First-principles data

compound & symmetry & case & functional & remark & result \\
\hline
monoclinic Ba4SbS2 & P21/m & neutral interstitial Ba, 28-atom cell, chemical potentials of the pure elements & DFT-r2SCAN & - & defect formation enthalpy ΔH_f 2.04 eV \\
GeHfO3 & R3m & (11-20) surface, 5.8 Å film & SevenNet-0 (machine-learned potential) & - & surface energy 0.52 J m-2 \\
tetragonal Nb5Ir4Rh(101) surface & P4/mmm & film thickness 8.4 Å & DFT-PBEsol & - & density of states N(E) averaged over approximately E_F ± 0.2 eV 0.897 states/eV per atom \\
Pt2ZnGa2 & P-3m1 & - & r2SCAN+SOC & - & density of states N(E) averaged over approximately E_F ± 0.4 eV 0.290 states/eV per atom \\
CdHg5Te6 & P3m1 & neutral Te vacancy (site 5 of 6), 36-atom cell & DFT-r2SCAN & - & mean outward displacement of first-shell atoms from the defect site -0.134 Å; largest displacement of a host atom 2.422 Å \\
triclinic Cu3AgGe2S6 & P1 & - & PET-OMAD-S (machine-learned potential) & - & average volume per atom 18.8 A^3/atom \\
monoclinic Ga2BP3(010) surface & Cm & film thickness 16.3 Å & DFT-PBEsol & - & electron affinity (EA) 5.00 eV \\
trigonal V3CoNi2Si3 & P3m1 & As substitutional on Si (site 2 of 3), substituted fraction x = 1/12 & mBEEF & doubtful & density of states N(E) averaged over approximately E_F ± 0.4 eV 0.580 states/eV per atom; DOS spin polarization near E_F -1.91 %; total magnetization of the cell 10.39 Bohr magnetons; max. atomic spin moment m_s 1.762 Bohr magnetons \\
Au3In4Sb2 & Immm & (100) surface, 9.3 Å film & DFT-HSE06 & - & workfunction 4.17 eV \\
rhombohedral Ta3W3Mo & R3m & - & DFT-HSE06 & - & calculated energy gap 0.00 eV \\
La2Pt2In & P4/mbm & - & PET-MAD-S 1.6 (machine-learned potential) & - & wavenumber of the lowest-lying optical phonon at the Brillouin zone centre (negative if imaginary) 26.63 cm⁻¹ \\
tetragonal AuAg4(110) surface & I4/mmm & film thickness 6.1 Å & DFT-HSE06 & doubtful & density of states N(E) averaged over approximately E_F ± 0.2 eV 0.296 states/eV per atom \\